r2SCAN on r2SCAN+rVV10 geometries gives a Si atom (in SiH; bonded to H, and to 2 Ru of the surface) of reacted SiH2 (split into SiH (on Ru) and H (on Ru)) on clean (110) surface of RuAl (adsorbate coverage of 1.00 per nm²) (remark: other products may be lower) a Bader charge of Si (ground state) of 1.07 e, a Bader charge of Si (with the core hole, counting its charge) of -0.08 e and an adsorbate's gain of Bader electrons with the core hole (which overstates the charge transfer) of 1.80.

r2SCAN gives TiSi2 [Fddd] (C54 structure, axes b < a < c) a Bader charge of Si (on the site beside 5 Si and 5 Ti) of -0.61 e and a Bader charge of Ti (on the site beside 10 Si) of 1.22 e.

r2SCAN on r2SCAN+rVV10 geometries gives a Si atom (in a molecule with no bond to the surface; bonded to 3 H and Si; one of 2 alike) of intact adsorbed Si2H6 on bare a-InGaZnO4 surface (adsorbate coverage of 0.86 per nm²) (remark: one small patch, and a learned potential made the glass; at best metastable, as a reacted form is lower) a Bader charge of Si (ground state) of 2.04 e, a Bader charge of Si (with the core hole, counting its charge) of 0.82 e, an adsorbate's gain of Bader electrons with the core hole (which overstates the charge transfer) of 0.15 and a range of the initial-state Si 2p3/2 shifts over the like atoms (highest less lowest) of 0.17 eV.

r2SCAN gives a Si atom (bonded to 4 O at 1.60 to 1.65 Å; 3.3 Å into the amorphous SiO2 from the electrode's outer plane) in a stack of amorphous SiO2 sandwiched between W(110) electrodes with 1.8 additional O atoms/nm² (remark: one small model of the interface; the stack has a lower, rebuilt form) a Bader charge of Si (ground state) of 3.35 e and a gain of electrons on the atom with a core hole (in the bands within about 1 eV of the Fermi level) of 0.04.

r2SCAN on r2SCAN+rVV10 geometries gives a Si atom (bonded to 3 H and N) of intact adsorbed SiH3(NMe2) on bare Si(100), with buckled dimers (p(2×2)) (coverage 0.85 per nm²) (remark: at best metastable, as a reacted form is lower) a Bader charge of Si (ground state) of 2.60 e, a Bader charge of Si (with the core hole, counting its charge) of 1.77 e and an adsorbate's gain of Bader electrons with the core hole (which overstates the charge transfer) of 0.44.

r2SCAN on r2SCAN+rVV10 geometries predicts that a Si atom (in Cl3H2HfO3Si; bonded to O and 3 Cl) of the adsorbed product of the step Hf-O-H* + SiCl4 → Hf-O-SiCl3* + HCl (earlier: HfCl4 binds at O-H and loses Cl as HCl, then H2O replaces the grafted group's Cl with OH, releasing HCl (three times)) on α-cristobalite SiO2(101) with 4.9 single silanols per nm² (coverage 0.61 per nm²) (remark: the product may have lower forms) has a Bader charge of Si (ground state) of 2.99 e, a Bader charge of Si (with the core hole, counting its charge) of 2.66 e and an adsorbate's gain of Bader electrons with the core hole (which overstates the charge transfer) of 0.09.

r2SCAN gives a Si atom (bonded to 1 H at 1.58 Å, 4 O at 1.71 to 1.89 Å and 1 N at 1.94 Å; bonded to the added H; 2.1 Å into the amorphous SiO2 from the electrode's outer plane) at interstitial H (2.0 Å into the amorphous SiO2 from the electrode's outer plane) in a stack of amorphous SiO2 film with TiN(001) top and bottom electrodes and 1.7 × 10¹⁴ cm⁻² of extra oxygen (remark: one small model of the interface) a Bader charge of Si (ground state) of 3.23 e and a gain of electrons on the atom with a core hole (in the bands within about 1 eV of the Fermi level) of 0.08.

r2SCAN on r2SCAN+rVV10 geometries predicts that a surface Si atom (bonded to 3 Co and 2 Si, and to Cl and Zr of the adsorbate; 0.1 Å below the adsorbate-free surface's top heavy atom; one of 2 alike) beside reacted ZrCl4 (split into Cl3Zr (on Co and Si) and Cl (on Co and Si)) on pristine CoSi2(111) terminated by a complete Si–Co–Si triple layer (adsorbate coverage of 0.91 per nm²) (remark: other products may be lower) has a Bader charge of Si (ground state) of 0.66 e and a Bader charge of Si (with the core hole, counting its charge) of -0.24 e.